DFT results

## triclinic SnAg2AsSe4 in P1, neutral Ag monovacancy (site 1 of 2), 32-atom cell
r2SCAN+D3(BJ)-ATM results
remark: doubtful: the cells may differ in a second way, such as a distortion that only some of them made, so their differences needn't come from the stated change
near-Fermi-level density of states (DOS, window half-width ≈ 0.4 eV): 0.274 states/eV per atom